Relaxed structures from a DFT study of these cases:
- an O dangling bond (backed by one Ge) with F in place of the O near the interface of GeO2 on Ge(001) (model 2)
- an O dangling bond (backed by one Ge) near the interface of GeO2 on Ge(001) (model 2)

They can include metastable forms and reference structures, such as a clean host or a free molecule. Learned potentials proposed many of the starting structures, and made any amorphous part.

A periodic cell (FGe124H3O63), relaxed in r2SCAN:
191
Lattice="11.3532 0 0 0 11.3532 0 -0.3471 0.6245 28.2975" pbc="T T T"
O 11.141 2.517 0.055
Ge 4.605 4.329 0.091
O 6.226 8.166 0.095
Ge 7.668 1.68 0.17
O 0.729 8.429 0.176
O 4.013 9.787 0.314
O 9.903 10.185 0.858
O 9.578 4.505 1.021
Ge 5.239 8.959 1.32
Ge 2.932 5.708 1.404
Ge 5.885 2.833 1.538
Ge 11.103 9.027 1.533
Ge 8.431 5.723 1.634
Ge 8.741 11.351 1.612
Ge 2.267 0.751 1.727
Ge 0.405 2.446 1.729
Ge 1.402 4.415 2.828
Ge 4.149 7.284 2.832
Ge 9.842 7.318 2.837
Ge 6.94 10.15 2.794
Ge 4.216 1.638 2.935
Ge 1.317 10.232 2.999
Ge 9.95 1.511 3.106
Ge 6.997 4.389 3.063
Ge 11.289 5.86 4.227
Ge 5.603 0.177 4.327
Ge 5.573 5.912 4.347
Ge 2.746 8.698 4.291
Ge 8.352 8.687 4.254
Ge 8.483 2.997 4.405
Ge 2.83 3.104 4.356
Ge 11.291 0.139 4.56
Ge 9.916 4.454 5.747
Ge 1.318 7.276 5.717
Ge 4.189 10.097 5.741
Ge 1.416 1.642 5.795
Ge 7.012 1.592 5.779
Ge 4.177 4.504 5.808
Ge 7.027 7.287 5.764
Ge 9.77 10.058 5.787
Ge 2.798 0.187 7.179
Ge 8.414 0.167 7.204
Ge -0.03 3.044 7.194
Ge 5.605 3.048 7.181
Ge 2.732 5.895 7.197
Ge 8.464 5.856 7.155
Ge 5.603 8.699 7.184
Ge 11.231 8.658 7.168
Ge 4.19 1.619 8.608
Ge 9.87 1.603 8.585
Ge 1.347 4.458 8.644
Ge 7.035 4.457 8.592
Ge 9.854 7.246 8.624
Ge 4.181 7.288 8.609
Ge 1.321 10.124 8.551
Ge 7.004 10.122 8.63
Ge 2.772 3.028 10.05
Ge 8.451 3.032 9.992
Ge 5.601 5.855 10.032
Ge 2.743 8.725 9.972
Ge 8.419 8.669 10.019
Ge -0.064 11.541 10.019
Ge 5.603 11.573 10.025
Ge -0.083 5.85 10.062
Ge 7.016 1.661 11.431
Ge 1.369 7.3 11.415
Ge 4.154 10.145 11.384
Ge 9.859 10.084 11.407
Ge 1.346 1.612 11.478
Ge 4.197 4.437 11.49
Ge 9.837 4.418 11.462
Ge 6.992 7.282 11.478
Ge 8.399 11.512 12.75
Ge -0.059 8.675 12.835
Ge 5.516 8.731 12.828
Ge -0.087 3.031 12.901
Ge 5.624 3.042 12.948
Ge 8.411 5.831 12.882
Ge 2.783 5.911 12.861
Ge 2.812 11.544 12.862
Ge 9.79 1.516 14.188
Ge 9.92 7.203 14.249
Ge 1.404 10.073 14.223
Ge 6.942 10.178 14.185
Ge 1.355 4.524 14.273
Ge 4.141 7.347 14.348
Ge 4.239 1.548 14.353
Ge 7.012 4.483 14.425
Ge 8.279 8.573 15.397
Ge -0.022 11.518 15.512
Ge 8.413 2.905 15.643
Ge 2.811 3.092 15.578
Ge -0.08 5.856 15.812
Ge 5.861 6.298 15.783
Ge 2.698 8.707 15.818
Ge 5.651 11.465 15.85
O 7.128 7.468 16.164
H 3.657 3.953 16.526
Ge 1.22 1.777 16.813
O 8.844 9.404 16.839
Ge 10.13 3.992 16.951
Ge 7.069 1.621 17.209
Ge 10.397 10.111 17.248
Ge 1.07 7.486 17.297
Ge 4.066 10.13 17.276
O 5.236 6.205 17.455
O 0.066 2.922 17.561
O 0.023 8.787 17.907
O 5.934 2.756 18.048
Ge 2.624 0.555 18.39
O 9.211 4.267 18.438
O 4.579 8.931 18.516
O 10 11.262 18.516
O 1.685 6.647 18.744
Ge 5.291 7.352 18.795
Ge 8.364 0.457 18.932
O 7.33 10.369 18.966
O 3.367 2.013 19.131
Ge 5.02 2.416 19.505
O 1.667 10.984 19.549
O 6.795 7.715 19.634
O 4.391 6.41 19.981
Ge 9.828 4.285 20.065
O 5.693 0.94 20.168
O 10.755 5.766 20.232
H 8.52 1.148 20.28
Ge 1.151 5.934 20.26
Ge 7.272 9.261 20.296
O 10.789 2.887 20.511
O 1.84 4.318 20.521
O 5.151 3.659 20.707
O 8.372 4.086 20.991
O 8.848 9.044 20.992
Ge 4.998 5.319 21.204
Ge 1.091 11.28 21.166
Ge 0.925 3.091 21.407
O 10.73 11.071 21.354
O 1.656 1.532 21.601
O 1.531 6.935 21.64
O 6.34 9.991 21.611
Ge 5.693 11.601 21.769
O 6.476 5.866 21.952
O 1.735 10.004 22.143
Ge 9.739 9.927 22.213
O 3.941 8.372 22.332
Ge 7.865 4.931 22.423
O 3.81 5.435 22.477
O 4.119 11.372 22.462
Ge 2.95 6.942 22.663
O 6.495 1.429 22.752
O 9.239 5.904 22.876
Ge 3.287 9.909 22.9
O 0.546 3.675 23.012
O 10.424 8.614 23.13
O 8.784 10.956 23.265
O 7.51 3.875 23.756
Ge 9.393 7.368 23.805
O 7.745 7.962 23.978
Ge 6.76 2.371 24.184
F 0.649 11.196 24.187
O 2.598 7.068 24.377
O 2.613 2.703 24.747
Ge 0.975 3.313 24.66
O 3.183 9.852 24.651
Ge 8.492 11.211 24.965
O 7.909 1.497 25.174
O 5.395 2.828 25.164
O 10.29 7.076 25.254
O 5.166 8.049 25.373
Ge 3.418 8.266 25.375
Ge 6.858 8.48 25.399
O -0.071 2.145 25.454
O 0.779 4.827 25.471
O 7.184 10.203 25.566
Ge 0.155 11.789 25.724
Ge 3.858 2.748 25.967
O 9.93 11.07 25.979
Ge 10.815 5.714 26.181
O 9.411 4.716 26.517
O 7.59 7.564 26.699
O 2.611 8.162 26.909
O 1.341 11.316 26.9
O 3.887 1.305 26.969
O 3.53 4.137 26.986
H 6.653 1.804 27.202
O 5.404 6.072 27.639
O 0.158 6.425 27.608
Ge 9.197 3.878 28.048
Ge 2.71 11.777 27.952
Ge 6.652 7.22 28.139
Ge 1.36 7.635 28.053

A periodic cell (FGe124H3O63), relaxed in HSE06:
191
Lattice="11.3532 0 0 0 11.3532 0 -0.3471 0.6245 28.2975" pbc="T T T"
O 11.131 2.507 0.092
Ge 4.601 4.328 0.111
O 6.238 8.161 0.149
Ge 7.668 1.682 0.196
O 0.712 8.398 0.209
O 4.025 9.807 0.349
O 9.88 10.168 0.891
O 9.568 4.506 1.041
Ge 5.234 8.959 1.349
Ge 2.922 5.707 1.406
Ge 11.087 9.018 1.549
Ge 5.879 2.83 1.557
Ge 8.426 5.722 1.65
Ge 8.729 11.342 1.632
Ge 2.26 0.746 1.754
Ge 0.4 2.437 1.758
Ge 1.395 4.413 2.84
Ge 4.133 7.283 2.845
Ge 6.927 10.15 2.817
Ge 9.83 7.316 2.858
Ge 4.21 1.638 2.954
Ge 1.301 10.225 3.015
Ge 9.939 1.503 3.127
Ge 6.989 4.39 3.078
Ge 11.28 5.856 4.238
Ge 5.591 0.175 4.346
Ge 2.731 8.693 4.304
Ge 8.339 8.685 4.27
Ge 8.471 2.993 4.418
Ge 2.821 3.103 4.367
Ge 5.558 5.911 4.357
Ge 11.28 0.131 4.578
Ge 1.305 7.269 5.728
Ge 1.407 1.639 5.803
Ge 7.002 1.589 5.792
Ge 9.907 4.449 5.755
Ge 4.167 4.502 5.818
Ge 7.014 7.282 5.774
Ge 4.176 10.091 5.75
Ge 9.756 10.051 5.801
Ge 2.785 0.181 7.186
Ge 8.401 0.161 7.214
Ge -0.043 3.038 7.2
Ge 5.592 3.043 7.189
Ge 8.452 5.85 7.16
Ge 2.719 5.889 7.205
Ge 5.59 8.693 7.191
Ge 11.217 8.651 7.177
Ge 4.177 1.613 8.613
Ge 9.858 1.596 8.589
Ge 1.334 4.45 8.649
Ge 7.023 4.451 8.597
Ge 9.84 7.238 8.631
Ge 4.169 7.281 8.613
Ge 1.306 10.118 8.554
Ge 6.99 10.115 8.636
Ge 8.438 3.024 9.994
Ge 5.587 5.847 10.033
Ge 2.729 8.717 9.971
Ge 8.403 8.66 10.022
Ge -0.078 11.534 10.021
Ge 5.589 11.566 10.028
Ge 2.757 3.019 10.053
Ge -0.097 5.841 10.065
Ge 7.001 1.653 11.431
Ge 1.359 7.29 11.413
Ge 4.138 10.136 11.382
Ge 9.845 10.076 11.405
Ge 1.331 1.603 11.477
Ge 4.185 4.428 11.488
Ge 9.823 4.41 11.462
Ge 6.976 7.273 11.479
Ge 8.384 11.503 12.749
Ge -0.071 8.666 12.826
Ge 5.497 8.72 12.824
Ge -0.102 3.021 12.899
Ge 5.608 3.032 12.945
Ge 8.395 5.82 12.878
Ge 2.772 5.9 12.857
Ge 2.796 11.534 12.858
Ge 9.776 1.507 14.185
Ge 9.908 7.196 14.235
Ge 1.389 10.061 14.215
Ge 6.922 10.166 14.178
Ge 4.222 1.538 14.345
Ge 1.341 4.514 14.266
Ge 4.127 7.335 14.347
Ge 6.995 4.472 14.419
Ge 8.264 8.56 15.381
Ge -0.036 11.506 15.504
Ge 8.396 2.896 15.638
Ge 2.796 3.081 15.573
Ge -0.097 5.845 15.796
Ge 5.855 6.285 15.772
Ge 2.674 8.689 15.81
Ge 5.629 11.455 15.838
O 7.14 7.43 16.13
H 3.645 3.941 16.519
Ge 1.203 1.766 16.806
O 8.829 9.402 16.809
Ge 10.118 3.986 16.941
Ge 7.048 1.608 17.198
Ge 10.375 10.098 17.233
Ge 1.043 7.469 17.291
Ge 4.043 10.117 17.257
O 5.246 6.202 17.444
O 0.05 2.913 17.536
O -0.005 8.772 17.875
O 5.921 2.736 18.045
Ge 2.604 0.533 18.382
O 9.212 4.296 18.421
O 4.579 8.915 18.473
O 9.976 11.256 18.485
O 1.628 6.63 18.744
Ge 5.284 7.345 18.78
Ge 8.349 0.448 18.916
O 7.325 10.363 18.975
O 3.374 1.968 19.116
Ge 5.01 2.404 19.498
O 1.661 10.961 19.544
O 6.774 7.718 19.627
O 4.387 6.406 19.961
Ge 9.786 4.305 20.058
O 5.71 0.963 20.191
H 8.516 1.159 20.252
O 10.714 5.774 20.254
Ge 1.104 5.936 20.266
Ge 7.252 9.254 20.297
O 10.733 2.909 20.519
O 1.775 4.319 20.532
O 5.106 3.665 20.677
O 8.326 4.11 20.969
O 8.814 9.038 21.011
Ge 1.06 11.263 21.146
Ge 4.965 5.315 21.189
O 10.706 11.037 21.343
Ge 0.871 3.083 21.405
O 1.6 1.524 21.552
O 1.506 6.931 21.637
O 6.312 9.986 21.596
Ge 5.67 11.591 21.77
O 6.432 5.843 21.958
Ge 9.72 9.908 22.221
O 1.701 10.015 22.151
O 3.895 8.371 22.319
Ge 7.824 4.918 22.417
O 3.773 5.439 22.45
O 4.083 11.354 22.418
Ge 2.921 6.941 22.657
O 6.456 1.369 22.808
O 9.187 5.888 22.887
Ge 3.255 9.906 22.888
O 0.513 3.618 23.023
O 10.386 8.584 23.126
O 8.801 10.938 23.294
O 7.476 3.842 23.729
Ge 9.358 7.348 23.808
O 7.719 7.945 24
Ge 6.742 2.35 24.2
F 0.651 11.161 24.245
O 2.601 7.068 24.372
O 3.184 9.843 24.634
Ge 0.966 3.299 24.666
O 2.614 2.733 24.757
Ge 8.487 11.206 24.983
O 7.898 1.486 25.181
O 5.388 2.807 25.187
O 10.248 7.048 25.254
O 0.744 4.817 25.45
O 5.149 8.064 25.402
Ge 3.404 8.268 25.372
Ge 6.842 8.476 25.414
O -0.043 2.125 25.481
O 7.188 10.19 25.572
Ge 0.15 11.774 25.764
Ge 3.849 2.752 25.98
O 9.917 11.079 26
Ge 10.799 5.703 26.181
O 9.413 4.701 26.55
O 7.567 7.57 26.717
O 2.579 8.174 26.895
O 3.847 1.312 26.977
O 3.543 4.133 27.007
O 1.32 11.316 26.955
H 6.661 1.811 27.22
O 0.165 6.421 27.586
O 5.399 6.078 27.683
Ge 1.35 7.63 28.047
Ge 2.705 11.774 27.978
Ge 9.2 3.875 28.082
Ge 6.648 7.222 28.16
